Q: What does PBEsol give for NiPtF6 (R-3) (ε_biax = +1.5% in the (10-10) plane)?
A: The frequency of the lowest Γ-point optical mode (negative values denote imaginary frequencies) is 140.3 cm-1.

Task: estimate the MACE-MPA-0+D3(BJ) (machine-learned potential) result for HfZrTi2S8 (P3m1) (-3% uniaxial strain along [11-20]) (remark: without LO-TO splitting).
Answer: highest-frequency Γ mode without LO–TO splitting 357 cm-1

Q: What does r2SCAN give for BaSrSi4 (C2221)?
A: The bulk modulus is 60 GPa.

Task: estimate the r2SCAN result for Ba3TaNbO8 (R3m) (remark: doubtful).
Answer: harmonic mean of the directional hole effective masses 2.356 m0

Q: What does rVV10 give for MoNb2S6 (R-3)?
A: The mass per unit volume is 4.528 g/cc, the mean nearest-neighbour distance is 2.478 Å, the lattice parameter along the a axis is 5.819 Å, the c is 17.79 Å and the mean bond length between the Nb site and its 6 nearest neighbours is 2.493 Å.

Task: estimate the HSE06 result for IrNi7 (Fm-3m).
Answer: total magnetic moment per atom 0.91 Bohr magnetons per atom

Task: estimate the PBEsol result for Ca2AgInS4 (Cm).
Answer: bulk modulus 29 GPa

Task: estimate the PBEsol result for In5AsSb4 (I-4m2) (using the Ga5AsSb4 cell parameters).
Answer: computed direct band gap 0.361 eV